DFT results

compound, system, method, remark, result
the aqueous oxidation of the Si-H bond of Si(AsH2)(SiH3)(OH)-H (a cluster model of silicon with arsenic) by H2O2, "3 further explicit waters, etchant at 1 mol/L, multistep oxidation", LC-ωPBE-D3(BJ)/SMD//B3LYP-D4, this method missed its lab check; the change with temperature is unreliable, "log₁₀(k_TST/s⁻¹) per bond (80 °C, [etchant] = 1 M) -9.9"
the aqueous cleavage of the Si-N bond of Si(NH2)2(OH)-NHSiH3 (a cluster model of silicon nitride) by OH⁻, "3 further explicit waters, etchant at 1 mol/L, associative path", LC-ωPBE-D3(BJ)/SMD//B3LYP-D4, this method missed its lab check; the change with temperature is unreliable; ωB97M-V's Si-N barriers are far below those from measured etch rates, "log₁₀(k_TST/s⁻¹) per bond (80 °C, [etchant] = 1 M) 2.4"
"Si(CH₂SiH₃)(OH)₂–NHSiH₃ + H2O (aqueous Si–N cleavage assisted by H₃PO₄, SiCN cluster model)", "3 additional explicit water molecules, 1 M etchant, associative mechanism", ωB97M-V/C-PCM//B3LYP-D4, this method missed its lab check; the change with temperature is unreliable; ωB97M-V's Si-N barriers are far below those from measured etch rates, "log₁₀(k_TST/s⁻¹) per bond (80 °C, [etchant] = 1 M) 4.4; log₁₀(k_TST/s⁻¹) per bond (160 °C, [etchant] = 1 M) 4.0"
aqueous-phase HF attack on a Ge(GeH₃)₂(OH)–H cluster representing germanium with cleavage of the Ge–H bond, "1 M etchant, +3 explicit H2O, direct reaction, no adduct formed", r2SCAN-D4/SMD//B3LYP-D4, this method missed its lab check; the change with temperature is unreliable; ωB97M-V's barriers for Ge and SiGe are far above those from measured etch rates, "log₁₀(k_TST/s⁻¹) per bond (80 °C, [etchant] = 1 M) -3.8"
"breaking of the Si-Ge bond in a cluster model of SiGe, Si(GeH₃)₂(OH)-GeH₃, on reaction with OH⁻ in the aqueous phase", "3 additional explicit water molecules, 1 M etchant, associative mechanism", LC-ωPBE-D3(BJ)/SMD//B3LYP-D4, this method missed its lab check; the change with temperature is unreliable; ωB97M-V's barriers for Ge and SiGe are far above those from measured etch rates, "log₁₀(k_TST/s⁻¹) per bond (80 °C, [etchant] = 1 M) 3.0"
aqueous cleavage of the B-N bond of B(OH)2-NHBH2 (a cluster model of boron nitride) by acid hydrolysis with H3O⁺, "3 additional explicit water molecules, 1 M etchant, associative mechanism", LC-ωPBE-D3(BJ)/SMD//B3LYP-D4, "this method missed its lab check; the change with temperature is unreliable; probably too high, as the hydronium must stay beside the bond", "log₁₀(k_TST/s⁻¹) per bond (80 °C, [etchant] = 1 M) -3.5; log₁₀(k_TST/s⁻¹) per bond (160 °C, [etchant] = 1 M) -2.3"
Si–Si bond cleavage by water in the Si cluster model SiH(SiH₃)₂-SiH₃ in the aqueous phase, "direct mechanism in pure water, no adduct, 3 extra explicit H2O", LC-ωPBE-D3(BJ)/SMD//B3LYP-D4, this method missed its lab check; the change with temperature is unreliable, log10(k_Eyring/s⁻¹) per bond at 80 °C in pure water -11.0; log10(k_Eyring/s⁻¹) per bond at 160 °C in pure water -7.9
"aqueous-phase oxidation of the germanium–hydrogen bond of GeH(GeH₃)(OH)-H, a cluster representing germanium, by peroxyacetic acid", "3 extra explicit waters, c(etchant) = 1 mol/L, oxidation in one step", ωB97M-V/C-PCM//B3LYP-D4, "this method missed its lab check; the change with temperature is unreliable; B3LYP-D4 and ωB97M-V disagree, so the saddle may be misplaced; probably too high, as this functional overestimates saddles with a long O-O bond; ωB97M-V's barriers for Ge and SiGe are far above those from measured etch rates", "log₁₀(k_TST/s⁻¹) per bond (80 °C, [etchant] = 1 M) -7.9"